Relaxed structures from a DFT study of these cases:
- H2 adsorbed on amorphous Si3N4 with 4.3 NH2 and 4.3 NH per nm², carrying the product of N-H* + Ru(cymene)(chd) → N-Ru(cymene)(chd·H)*
- the reaction Ru(cymene)(chd·H)* + H2 → Ru(chd·H)(H2)* + cymene (with the co-reactant's H-H bond parted) on amorphous Si3N4 with 4.3 NH2 and 4.3 NH per nm², carrying the product of N-H* + Ru(cymene)(chd) → N-Ru(cymene)(chd·H)*
- the reaction Ru(cymene)(chd·H)* + H2 → RuH(cymene)(chd·H)* + H* (with that H on an atom that held the fragment) on amorphous Si3N4 with 4.3 NH2 and 4.3 NH per nm², carrying the product of N-H* + Ru(cymene)(chd) → N-Ru(cymene)(chd·H)*
- the reaction Ru(cymene)(chd·H)* + H2 → RuH(cymene)* + chd·H2 on amorphous Si3N4 with 4.3 NH2 and 4.3 NH per nm², carrying the product of N-H* + Ru(cymene)(chd) → N-Ru(cymene)(chd·H)*

They can include metastable forms and reference structures, such as a clean host or a free molecule. Learned potentials proposed many of the starting structures, and made any amorphous part.

A slab (C16H52N46RuSi31), relaxed in r2SCAN+rVV10 with the first 39 atoms held:
146
Lattice="10.7284 0 0 0.5929 10.8538 0 0 0 27.5" pbc="T T F"
H 2.188 4.547 6
H 5.754 2.33 6.18
H 10.494 4.261 6.169
H 3.997 7.335 6.398
H 6.981 8.052 6.417
H 3.483 2.948 6.589
H 6.258 10.457 6.727
H 5.228 4.859 6.786
Si 1.007 4.577 6.898
H 1.956 8.568 7.009
H 10.335 1.802 7.178
N 3.734 6.919 7.282
Si 5.192 1.868 7.478
N 3.711 2.662 7.536
N 8.811 6.255 7.483
H 2.967 10.382 7.474
N 5.474 0.144 7.553
H 8.732 0.884 7.605
H 11.187 8.916 7.608
N 0.959 6.191 7.706
Si 7.428 7.49 7.714
N 8.138 0.096 7.828
Si 4.791 5.75 7.882
Si 2.231 7.385 7.867
N 10.335 8.554 8.019
N 1.193 3.546 8.275
Si 10.277 6.88 8.401
N 3.258 10.443 8.433
Si 10.619 2.415 8.501
N 6.178 6.616 8.522
Si 6.697 0.455 8.707
N 6.376 2.136 8.839
Si 2.889 3.427 8.774
Si 9.291 9.658 8.783
Si 8.696 4.95 8.914
N 7.897 8.588 8.904
N 9.094 3.269 8.985
N 3.942 4.813 9.137
N 2.371 7.853 9.543
Si 2.264 0.796 9.616
N 0.542 1.138 9.554
Si 3.483 9.261 9.631
Si 7.498 3.027 9.84
N 9.793 5.969 9.784
N 7.277 4.741 9.899
N 3.077 2.263 10.002
N 4.98 8.627 9.991
Si 6.636 8.922 10.035
Si 6.423 6.199 10.215
N 7.099 10.534 10.344
N 9.642 10.531 10.312
Si 3.92 5.089 10.826
N 3.428 10.562 10.811
Si 10.531 0.265 10.889
Si 1.964 7.061 11.098
N 7.02 7.598 11.106
N 5.014 6.277 11.246
N 2.295 5.336 11.282
Si 10.028 5.753 11.443
N 7.791 2.455 11.46
Si 8.425 10.344 11.507
Si 3.644 2.449 11.633
N 4.632 3.788 11.608
Si 4.714 7.942 11.606
N 0.968 9.669 11.577
N 11.107 7.054 11.748
N 10.507 4.118 11.797
N 3.047 7.984 12.125
N 4.733 1.272 12.263
N 10.494 1.351 12.26
Si 9.446 2.758 12.269
Si 4.371 10.706 12.273
Si 1.426 4.247 12.38
Si 10.641 8.576 12.427
N 8.96 8.867 12.366
Si 6.453 1.775 12.55
H 5.105 4.009 12.48
N 8.734 6.043 12.528
Si 7.912 7.525 12.547
N 2.208 2.702 12.587
N 5.25 9.277 12.592
Si 2.141 9.345 12.81
N 7.384 0.386 12.903
H 8.496 5.309 13.182
Si 1.269 1.383 13.262
N 2.928 10.81 13.325
H 5.805 9.128 13.429
H 7.846 10.662 13.721
N 6.229 2.897 13.829
N 9.089 3.179 13.919
N 0.896 8.722 13.855
N 1.323 4.866 14.007
N 7.014 7.659 14.03
H 1.071 5.847 14.103
H 7.063 3.323 14.218
H 6.337 6.929 14.218
H 9.838 3.755 14.295
H 8.976 2.377 14.531
H 5.515 2.695 14.513
H 2.163 4.707 14.552
N 0.834 1.643 14.909
H 7.594 7.781 14.853
H 9.795 7.143 14.969
H 9.724 9.665 15.044
H 0.714 2.6 15.214
H 2.96 7.985 15.201
H 1.424 1.146 15.561
H 7.663 5.391 15.644
H 3.869 6.652 15.834
Ru 1.158 8.444 15.774
C 9.86 7.663 15.925
C 9.821 9.099 15.967
H 10.071 5.116 16.149
H 3.377 10.436 16.104
C 3.334 7.531 16.202
H 5.084 8.815 16.187
H 7.938 0.745 16.51
H 7.925 3.866 16.497
C 7.978 4.954 16.595
H 9.67 0.839 16.761
C 4.225 8.602 16.829
C 9.398 5.399 16.968
C 3.378 9.858 17.038
C 9.464 6.906 17.081
C 2.169 7.165 17.067
C 8.75 0.405 17.166
H 1.906 6.124 17.229
C 9.421 9.764 17.175
H 7.272 5.268 17.368
C 1.952 9.508 17.44
H 2.124 2.398 17.815
H 4.604 8.227 17.783
H 3.824 10.504 17.803
C 1.631 8.196 17.88
H 1.369 10.324 17.859
H 9.898 3.592 18.043
H 8.566 0.807 18.163
H 1.54 2.096 18.16
C 9.861 4.669 18.227
C 9.097 7.585 18.212
C 9.087 9.008 18.265
H 10.853 4.998 18.541
H 0.835 7.993 18.582
H 9.173 4.832 19.06
H 8.792 7.035 19.097
H 8.779 9.497 19.184

A slab (C16H50N46RuSi31), relaxed in r2SCAN+rVV10 with the first 39 atoms held:
144
Lattice="10.7284 0 0 0.5929 10.8538 0 0 0 27.5" pbc="T T F"
H 2.188 4.547 6
H 5.754 2.33 6.18
H 10.494 4.261 6.169
H 3.997 7.335 6.398
H 6.981 8.052 6.417
H 3.483 2.948 6.589
H 6.258 10.457 6.727
H 5.228 4.859 6.786
Si 1.007 4.577 6.898
H 1.956 8.568 7.009
H 10.335 1.802 7.178
N 3.734 6.919 7.282
Si 5.192 1.868 7.478
N 3.711 2.662 7.536
N 8.811 6.255 7.483
H 2.967 10.382 7.474
N 5.474 0.144 7.553
H 8.732 0.884 7.605
H 11.187 8.916 7.608
N 0.959 6.191 7.706
Si 7.428 7.49 7.714
N 8.138 0.096 7.828
Si 4.791 5.75 7.882
Si 2.231 7.385 7.867
N 10.335 8.554 8.019
N 1.193 3.546 8.275
Si 10.277 6.88 8.401
N 3.258 10.443 8.433
Si 10.619 2.415 8.501
N 6.178 6.616 8.522
Si 6.697 0.455 8.707
N 6.376 2.136 8.839
Si 2.889 3.427 8.774
Si 9.291 9.658 8.783
Si 8.696 4.95 8.914
N 7.897 8.588 8.904
N 9.094 3.269 8.985
N 3.942 4.813 9.137
N 2.371 7.853 9.543
Si 2.263 0.795 9.616
N 0.54 1.14 9.557
Si 3.484 9.259 9.629
Si 7.496 3.028 9.839
N 9.802 5.959 9.79
N 7.275 4.74 9.894
N 3.074 2.263 10.001
N 4.98 8.625 9.992
Si 6.637 8.919 10.036
Si 6.424 6.198 10.216
N 7.095 10.533 10.343
N 9.635 10.534 10.312
Si 3.915 5.098 10.823
N 3.43 10.56 10.807
Si 10.523 0.268 10.886
Si 1.961 7.068 11.097
N 7.029 7.593 11.101
N 5.014 6.28 11.247
N 2.29 5.347 11.269
N 7.786 2.458 11.461
Si 10.039 5.748 11.456
Si 8.418 10.347 11.508
Si 3.645 2.451 11.628
N 4.628 3.793 11.601
Si 4.708 7.943 11.607
N 0.967 9.674 11.569
N 10.529 4.118 11.848
N 11.106 7.064 11.75
N 3.042 7.992 12.125
N 4.735 1.273 12.248
N 10.48 1.347 12.267
Si 9.436 2.771 12.276
Si 4.377 10.707 12.263
Si 1.47 4.276 12.415
Si 10.637 8.586 12.422
N 8.954 8.872 12.37
Si 6.443 1.781 12.546
H 5.077 4.029 12.479
N 8.728 6.035 12.523
Si 7.913 7.518 12.546
N 2.219 2.701 12.593
N 5.256 9.278 12.588
Si 2.142 9.361 12.801
N 7.376 0.393 12.905
Si 1.266 1.397 13.224
H 8.573 5.327 13.233
N 2.935 10.825 13.31
H 5.795 9.124 13.434
H 7.795 10.652 13.705
N 6.19 2.864 13.847
N 9.002 3.171 13.912
N 0.889 8.758 13.854
N 1.625 5.006 13.966
N 7.009 7.651 14.027
H 1.352 5.974 14.097
H 6.915 3.46 14.214
H 6.323 6.925 14.203
H 8.561 2.399 14.402
H 5.358 2.797 14.411
H 9.851 3.381 14.43
N 0.781 1.824 14.837
H 1.381 4.443 14.769
H 9.827 7.156 14.908
H 7.583 7.76 14.855
H 9.639 9.663 15.03
H 10.785 1.214 15.201
H 2.95 8.132 15.229
H 1.557 1.786 15.488
H 7.524 5.348 15.748
Ru 1.12 8.514 15.779
H 9.975 5.113 15.94
H 3.904 6.842 15.871
C 9.859 7.656 15.876
C 9.763 9.092 15.947
H 3.209 10.592 16.135
C 3.33 7.697 16.233
H 5.012 9.067 16.246
H 7.942 0.694 16.352
H 7.921 3.799 16.502
C 7.962 4.884 16.634
C 9.405 5.355 16.845
C 4.156 8.811 16.875
C 9.453 6.859 17.001
H 9.525 0.841 17.1
C 2.17 7.274 17.078
C 3.244 10.021 17.073
C 8.553 0.343 17.192
H 1.955 6.221 17.223
C 9.295 9.708 17.159
H 7.348 5.151 17.499
C 1.837 9.6 17.471
H 10.068 3.532 17.802
H 4.54 8.454 17.834
H 3.653 10.696 17.835
C 1.571 8.27 17.892
H 1.217 10.383 17.899
C 10.037 4.604 18.017
H 8.089 0.684 18.118
C 9.031 7.495 18.137
H 0.326 4.945 18.212
C 8.966 8.914 18.223
H 0.774 8.022 18.58
H 9.458 4.739 18.933
H 8.71 6.912 18.995
H 8.604 9.369 19.139

A slab (C16H50N46RuSi31), relaxed in r2SCAN+rVV10 with the first 39 atoms held:
144
Lattice="10.7284 0 0 0.5929 10.8538 0 0 0 27.5" pbc="T T F"
H 2.188 4.547 6
H 5.754 2.33 6.18
H 10.494 4.261 6.169
H 3.997 7.335 6.398
H 6.981 8.052 6.417
H 3.483 2.948 6.589
H 6.258 10.457 6.727
H 5.228 4.859 6.786
Si 1.007 4.577 6.898
H 1.956 8.568 7.009
H 10.335 1.802 7.178
N 3.734 6.919 7.282
Si 5.192 1.868 7.478
N 3.711 2.662 7.536
N 8.811 6.255 7.483
H 2.967 10.382 7.474
N 5.474 0.144 7.553
H 8.732 0.884 7.605
H 11.187 8.916 7.608
N 0.959 6.191 7.706
Si 7.428 7.49 7.714
N 8.138 0.096 7.828
Si 4.791 5.75 7.882
Si 2.231 7.385 7.867
N 10.335 8.554 8.019
N 1.193 3.546 8.275
Si 10.277 6.88 8.401
N 3.258 10.443 8.433
Si 10.619 2.415 8.501
N 6.178 6.616 8.522
Si 6.697 0.455 8.707
N 6.376 2.136 8.839
Si 2.889 3.427 8.774
Si 9.291 9.658 8.783
Si 8.696 4.95 8.914
N 7.897 8.588 8.904
N 9.094 3.269 8.985
N 3.942 4.813 9.137
N 2.371 7.853 9.543
Si 2.262 0.795 9.616
N 0.54 1.14 9.557
Si 3.484 9.259 9.629
Si 7.496 3.028 9.839
N 9.802 5.959 9.79
N 7.275 4.74 9.894
N 3.074 2.263 10
N 4.98 8.624 9.992
Si 6.638 8.919 10.036
Si 6.424 6.199 10.216
N 7.095 10.533 10.343
N 9.635 10.534 10.312
Si 3.915 5.098 10.823
N 3.43 10.559 10.807
Si 10.522 0.268 10.886
Si 1.961 7.068 11.097
N 7.029 7.594 11.102
N 5.015 6.28 11.248
N 2.29 5.347 11.27
N 7.785 2.459 11.461
Si 10.04 5.747 11.456
Si 8.418 10.347 11.508
Si 3.646 2.45 11.627
N 4.629 3.793 11.599
Si 4.709 7.943 11.607
N 0.967 9.674 11.567
N 11.107 7.064 11.752
N 10.53 4.118 11.851
N 3.042 7.992 12.125
N 4.735 1.272 12.246
N 10.479 1.348 12.266
Si 9.435 2.771 12.276
Si 4.377 10.706 12.263
Si 1.471 4.274 12.415
Si 10.637 8.586 12.423
N 8.954 8.872 12.369
Si 6.442 1.78 12.548
H 5.078 4.035 12.475
N 8.727 6.034 12.521
Si 7.915 7.518 12.545
N 2.219 2.698 12.591
N 5.255 9.278 12.589
Si 2.142 9.361 12.8
N 7.377 0.393 12.904
Si 1.265 1.396 13.223
H 8.576 5.328 13.234
N 2.935 10.825 13.31
H 5.798 9.125 13.433
H 7.802 10.656 13.708
N 6.187 2.849 13.859
N 8.997 3.174 13.91
N 0.89 8.759 13.853
N 1.638 4.997 13.969
N 7.014 7.653 14.029
H 1.362 5.964 14.104
H 6.89 3.48 14.209
H 6.331 6.926 14.21
H 8.54 2.409 14.398
H 5.321 2.837 14.372
H 9.845 3.374 14.433
N 0.776 1.82 14.835
H 1.382 4.431 14.767
H 9.833 7.151 14.909
H 7.592 7.766 14.855
H 9.663 9.656 15.076
H 10.761 1.226 15.188
H 2.967 8.113 15.184
H 1.544 1.761 15.495
H 7.506 5.348 15.793
H 3.927 6.808 15.783
Ru 1.149 8.486 15.771
H 9.961 5.092 15.893
C 9.883 7.634 15.885
C 9.798 9.068 15.982
H 3.248 10.557 16.134
C 3.363 7.658 16.174
H 5.048 9.024 16.18
H 7.999 0.673 16.457
H 7.919 3.781 16.502
C 7.973 4.863 16.653
C 9.426 5.321 16.822
C 4.203 8.758 16.82
C 9.49 6.821 17.003
C 2.217 7.222 17.031
C 3.298 9.966 17.058
H 9.604 0.794 17.162
H 2.002 6.166 17.159
C 9.358 9.668 17.212
C 8.63 0.303 17.273
H 7.391 5.116 17.544
C 1.897 9.54 17.472
H 10.108 3.475 17.722
H 4.605 8.382 17.765
H 3.722 10.624 17.828
C 1.634 8.204 17.872
H 1.286 10.317 17.925
C 10.094 4.544 17.956
H 0.393 4.873 18.119
H 8.196 0.633 18.217
C 9.098 7.44 18.159
C 9.044 8.858 18.269
H 0.849 7.945 18.569
H 9.55 4.668 18.896
H 8.787 6.845 19.011
H 8.706 9.3 19.201

A slab (C6H38N46RuSi31), relaxed in r2SCAN+rVV10 with the first 39 atoms held:
122
Lattice="10.7284 0 0 0.5929 10.8538 0 0 0 27.5" pbc="T T F"
H 2.188 4.547 6
H 5.754 2.33 6.18
H 10.494 4.261 6.169
H 3.997 7.335 6.398
H 6.981 8.052 6.417
H 3.483 2.948 6.589
H 6.258 10.457 6.727
H 5.228 4.859 6.786
Si 1.007 4.577 6.898
H 1.956 8.568 7.009
H 10.335 1.802 7.178
N 3.734 6.919 7.282
Si 5.192 1.868 7.478
N 3.711 2.662 7.536
N 8.811 6.255 7.483
H 2.967 10.382 7.474
N 5.474 0.144 7.553
H 8.732 0.884 7.605
H 11.187 8.916 7.608
N 0.959 6.191 7.706
Si 7.428 7.49 7.714
N 8.138 0.096 7.828
Si 4.791 5.75 7.882
Si 2.231 7.385 7.867
N 10.335 8.554 8.019
N 1.193 3.546 8.275
Si 10.277 6.88 8.401
N 3.258 10.443 8.433
Si 10.619 2.415 8.501
N 6.178 6.616 8.522
Si 6.697 0.455 8.707
N 6.376 2.136 8.839
Si 2.889 3.427 8.774
Si 9.291 9.658 8.783
Si 8.696 4.95 8.914
N 7.897 8.588 8.904
N 9.094 3.269 8.985
N 3.942 4.813 9.137
N 2.371 7.853 9.543
Si 2.263 0.794 9.617
N 0.541 1.14 9.559
Si 3.485 9.258 9.629
Si 7.496 3.03 9.839
N 9.801 5.962 9.788
N 7.274 4.741 9.89
N 3.076 2.261 9.999
N 4.98 8.625 9.996
Si 6.638 8.919 10.037
Si 6.424 6.199 10.217
N 7.097 10.532 10.344
N 9.637 10.533 10.31
Si 3.917 5.095 10.824
N 3.429 10.557 10.809
Si 10.52 0.272 10.888
Si 1.964 7.064 11.097
N 7.026 7.596 11.107
N 5.013 6.279 11.248
N 2.291 5.344 11.268
N 7.785 2.462 11.46
Si 10.039 5.743 11.45
Si 8.422 10.344 11.508
Si 3.648 2.448 11.626
N 4.63 3.79 11.6
Si 4.71 7.941 11.612
N 0.961 9.677 11.577
N 10.528 4.114 11.832
N 11.111 7.057 11.752
N 3.038 7.994 12.126
N 4.739 1.269 12.246
N 10.476 1.351 12.268
Si 9.433 2.776 12.277
Si 4.381 10.705 12.265
Si 1.465 4.268 12.406
Si 10.635 8.575 12.418
N 8.96 8.869 12.364
Si 6.448 1.778 12.546
H 5.08 4.026 12.478
N 8.719 6.022 12.503
Si 7.924 7.514 12.544
N 2.219 2.695 12.587
N 5.252 9.272 12.6
Si 2.145 9.37 12.797
N 7.381 0.39 12.898
Si 1.262 1.398 13.224
H 8.609 5.346 13.251
N 2.936 10.828 13.311
H 5.818 9.13 13.43
H 7.869 10.678 13.728
N 6.195 2.858 13.845
N 9.008 3.198 13.911
N 0.883 8.763 13.861
N 1.598 4.975 13.967
N 7.063 7.662 14.05
H 1.24 5.911 14.128
H 6.918 3.463 14.201
H 6.417 6.915 14.28
H 8.585 2.435 14.429
H 5.365 2.794 14.411
H 9.849 3.459 14.418
H 1.373 4.368 14.744
N 0.782 1.809 14.839
H 7.687 7.796 14.838
H 3.516 7.166 15.073
H 10.732 1.258 15.184
H 1.542 1.714 15.502
H 10.663 7.382 15.629
Ru 1.097 8.415 15.736
H 2.937 9.771 15.695
H 5.088 8.66 16.114
C 3.569 7.117 16.173
H 4.182 6.232 16.385
H 10.563 9.029 16.41
H 1.8 5.893 16.724
C 2.177 6.911 16.747
C 4.226 8.38 16.725
C 3.204 9.516 16.755
H 3.633 10.452 17.128
C 1.971 9.144 17.541
C 1.665 7.783 17.746
H 4.583 8.2 17.743
H 1.502 9.898 18.162
H 0.9 7.475 18.447

A molecule (C10H14), relaxed in r2SCAN+rVV10:
24
C10H14
C -1.554 -2.409 -0.371
C -0.108 -1.94 -0.545
C 0.838 -2.758 0.337
C 0.026 -0.457 -0.284
C -0.231 0.085 0.974
C -0.113 1.449 1.206
C 0.266 2.324 0.189
C 0.403 3.798 0.435
C 0.522 1.783 -1.07
C 0.405 0.419 -1.301
H -1.883 -2.272 0.661
H -1.647 -3.47 -0.614
H -2.231 -1.847 -1.015
H 0.177 -2.108 -1.59
H 0.585 -2.639 1.393
H 0.766 -3.82 0.096
H 1.874 -2.443 0.204
H -0.529 -0.564 1.791
H -0.32 1.844 2.195
H -0.204 4.374 -0.266
H 1.438 4.124 0.305
H 0.094 4.062 1.446
H 0.817 2.44 -1.883
H 0.61 0.024 -2.29

A slab (C16H52N46RuSi31), relaxed in r2SCAN+rVV10 with the first 39 atoms held:
146
Lattice="10.7284 0 0 0.5929 10.8538 0 0 0 27.5" pbc="T T F"
H 2.188 4.547 6
H 5.754 2.33 6.18
H 10.494 4.261 6.169
H 3.997 7.335 6.398
H 6.981 8.052 6.417
H 3.483 2.948 6.589
H 6.258 10.457 6.727
H 5.228 4.859 6.786
Si 1.007 4.577 6.898
H 1.956 8.568 7.009
H 10.335 1.802 7.178
N 3.734 6.919 7.282
Si 5.192 1.868 7.478
N 3.711 2.662 7.536
N 8.811 6.255 7.483
H 2.967 10.382 7.474
N 5.474 0.144 7.553
H 8.732 0.884 7.605
H 11.187 8.916 7.608
N 0.959 6.191 7.706
Si 7.428 7.49 7.714
N 8.138 0.096 7.828
Si 4.791 5.75 7.882
Si 2.231 7.385 7.867
N 10.335 8.554 8.019
N 1.193 3.546 8.275
Si 10.277 6.88 8.401
N 3.258 10.443 8.433
Si 10.619 2.415 8.501
N 6.178 6.616 8.522
Si 6.697 0.455 8.707
N 6.376 2.136 8.839
Si 2.889 3.427 8.774
Si 9.291 9.658 8.783
Si 8.696 4.95 8.914
N 7.897 8.588 8.904
N 9.094 3.269 8.985
N 3.942 4.813 9.137
N 2.371 7.853 9.543
Si 2.264 0.796 9.616
N 0.542 1.137 9.554
Si 3.483 9.261 9.631
Si 7.499 3.027 9.839
N 9.793 5.969 9.784
N 7.277 4.74 9.898
N 3.077 2.263 10.001
N 4.98 8.627 9.991
Si 6.637 8.922 10.035
Si 6.423 6.199 10.215
N 7.099 10.534 10.344
N 9.643 10.529 10.313
Si 3.92 5.089 10.826
N 3.428 10.562 10.811
Si 10.532 0.264 10.889
Si 1.964 7.061 11.099
N 7.021 7.597 11.104
N 5.014 6.277 11.246
N 2.295 5.336 11.284
Si 10.029 5.752 11.443
N 7.794 2.454 11.458
Si 8.425 10.345 11.508
Si 3.645 2.449 11.633
N 4.632 3.787 11.607
Si 4.714 7.942 11.606
N 0.97 9.668 11.579
N 11.107 7.054 11.748
N 10.508 4.118 11.797
N 3.047 7.983 12.127
N 4.734 1.272 12.264
N 10.496 1.35 12.26
Si 9.448 2.756 12.268
Si 4.372 10.705 12.27
Si 1.427 4.246 12.38
Si 10.641 8.577 12.427
N 8.958 8.867 12.367
Si 6.455 1.778 12.548
H 5.109 4.006 12.478
N 8.733 6.043 12.527
Si 7.91 7.524 12.547
N 2.209 2.7 12.587
N 5.253 9.277 12.59
Si 2.141 9.344 12.815
N 7.385 0.388 12.903
H 8.497 5.309 13.183
Si 1.27 1.381 13.262
N 2.932 10.809 13.327
H 5.799 9.127 13.432
H 7.832 10.66 13.717
N 6.236 2.914 13.816
N 9.093 3.177 13.919
N 0.894 8.722 13.857
N 1.324 4.857 14.011
N 7.007 7.654 14.027
H 1.069 5.838 14.112
H 7.077 3.335 14.193
H 6.331 6.921 14.211
H 9.846 3.749 14.293
H 8.976 2.375 14.53
H 5.542 2.704 14.517
H 2.164 4.697 14.554
N 0.838 1.637 14.911
H 9.775 7.124 14.937
H 7.582 7.776 14.853
H 9.721 9.648 15.042
H 4.948 0.266 15.194
H 0.708 2.594 15.21
H 2.939 7.933 15.201
H 1.45 1.156 15.555
H 5.492 0.114 15.679
H 7.563 5.356 15.674
H 3.826 6.571 15.805
Ru 1.139 8.399 15.773
C 9.836 7.633 15.899
C 9.805 9.069 15.958
H 9.996 5.09 16.068
C 3.299 7.447 16.192
H 5.067 8.704 16.234
H 3.369 10.344 16.161
H 7.962 0.721 16.49
H 7.876 3.82 16.492
C 7.925 4.907 16.602
H 9.68 0.793 16.815
C 9.356 5.36 16.917
C 4.196 8.489 16.857
C 9.422 6.866 17.042
C 2.121 7.073 17.036
C 3.363 9.749 17.085
C 8.74 0.363 17.177
H 1.843 6.033 17.164
C 9.397 9.722 17.17
H 7.252 5.204 17.412
C 1.932 9.407 17.475
H 4.555 8.086 17.808
C 1.591 8.089 17.875
H 1.357 10.22 17.912
H 3.814 10.38 17.861
H 9.922 3.547 17.954
C 9.88 4.622 18.148
H 8.52 0.757 18.17
C 9.045 7.534 18.176
C 9.044 8.956 18.247
H 10.88 4.961 18.425
H 0.788 7.876 18.566
H 9.227 4.771 19.011
H 8.725 6.976 19.05
H 8.73 9.437 19.168

A slab (C16H52N46RuSi31), relaxed in r2SCAN+rVV10 with the first 39 atoms held:
146
Lattice="10.7284 0 0 0.5929 10.8538 0 0 0 27.5" pbc="T T F"
H 2.188 4.547 6
H 5.754 2.33 6.18
H 10.494 4.261 6.169
H 3.997 7.335 6.398
H 6.981 8.052 6.417
H 3.483 2.948 6.589
H 6.258 10.457 6.727
H 5.228 4.859 6.786
Si 1.007 4.577 6.898
H 1.956 8.568 7.009
H 10.335 1.802 7.178
N 3.734 6.919 7.282
Si 5.192 1.868 7.478
N 3.711 2.662 7.536
N 8.811 6.255 7.483
H 2.967 10.382 7.474
N 5.474 0.144 7.553
H 8.732 0.884 7.605
H 11.187 8.916 7.608
N 0.959 6.191 7.706
Si 7.428 7.49 7.714
N 8.138 0.096 7.828
Si 4.791 5.75 7.882
Si 2.231 7.385 7.867
N 10.335 8.554 8.019
N 1.193 3.546 8.275
Si 10.277 6.88 8.401
N 3.258 10.443 8.433
Si 10.619 2.415 8.501
N 6.178 6.616 8.522
Si 6.697 0.455 8.707
N 6.376 2.136 8.839
Si 2.889 3.427 8.774
Si 9.291 9.658 8.783
Si 8.696 4.95 8.914
N 7.897 8.588 8.904
N 9.094 3.269 8.985
N 3.942 4.813 9.137
N 2.371 7.853 9.543
Si 2.264 0.796 9.616
N 0.542 1.137 9.552
Si 3.483 9.261 9.631
Si 7.499 3.027 9.839
N 9.793 5.969 9.784
N 7.277 4.74 9.898
N 3.076 2.264 10.003
N 4.98 8.626 9.991
Si 6.637 8.922 10.035
Si 6.423 6.199 10.215
N 7.099 10.534 10.344
N 9.641 10.53 10.311
Si 3.92 5.089 10.826
N 3.429 10.562 10.811
Si 10.531 0.264 10.886
Si 1.964 7.06 11.098
N 7.02 7.598 11.106
N 5.014 6.277 11.246
N 2.296 5.336 11.284
Si 10.029 5.753 11.442
N 7.793 2.453 11.458
Si 8.425 10.344 11.507
Si 3.644 2.449 11.635
N 4.631 3.788 11.609
Si 4.715 7.942 11.606
N 0.968 9.668 11.574
N 11.108 7.054 11.749
N 10.509 4.118 11.796
N 3.047 7.984 12.125
N 4.733 1.273 12.265
N 10.495 1.351 12.256
Si 9.447 2.757 12.266
Si 4.372 10.706 12.273
Si 1.426 4.247 12.382
Si 10.641 8.577 12.426
N 8.959 8.867 12.366
Si 6.454 1.777 12.55
H 5.109 4.008 12.479
N 8.734 6.042 12.527
Si 7.913 7.524 12.547
N 2.208 2.702 12.592
N 5.251 9.277 12.593
Si 2.141 9.346 12.807
N 7.384 0.387 12.903
H 8.5 5.309 13.184
Si 1.266 1.38 13.259
N 2.928 10.811 13.323
H 5.807 9.129 13.429
H 7.847 10.663 13.722
N 6.238 2.904 13.822
N 9.091 3.179 13.916
N 0.896 8.726 13.853
N 1.324 4.86 14.01
N 7.017 7.657 14.032
H 1.068 5.84 14.109
H 7.073 3.334 14.204
H 6.342 6.924 14.221
H 9.846 3.748 14.292
H 8.973 2.377 14.527
H 5.517 2.726 14.504
H 2.163 4.702 14.556
N 0.826 1.637 14.905
H 7.599 7.777 14.853
H 9.812 7.135 14.962
H 9.73 9.655 15.07
H 0.716 2.59 15.224
H 2.981 7.991 15.17
H 3.361 2.793 15.483
H 1.38 1.107 15.562
H 7.645 5.363 15.702
H 3.903 6.657 15.781
Ru 1.176 8.435 15.767
C 9.884 7.642 15.924
H 3.769 3.107 16.024
C 9.838 9.078 15.985
H 10.077 5.097 16.09
H 3.38 10.431 16.097
C 3.365 7.529 16.162
H 5.105 8.826 16.153
H 7.955 3.827 16.518
H 7.937 0.702 16.565
C 8.007 4.913 16.629
H 9.668 0.813 16.808
C 4.252 8.599 16.797
C 9.439 5.364 16.942
C 2.208 7.145 17.03
C 3.397 9.845 17.027
C 9.501 6.869 17.074
C 8.756 0.364 17.213
H 1.953 6.1 17.177
C 9.443 9.725 17.205
H 7.336 5.211 17.44
C 1.979 9.479 17.444
H 4.639 8.214 17.744
H 3.847 10.49 17.792
C 1.671 8.159 17.865
H 1.397 10.286 17.885
H 10.011 3.547 17.97
H 8.573 0.754 18.215
C 9.967 4.621 18.169
C 9.143 7.531 18.217
C 9.126 8.953 18.289
H 10.967 4.962 18.444
H 0.883 7.939 18.572
H 9.315 4.765 19.034
H 8.847 6.968 19.096
H 8.823 9.429 19.216
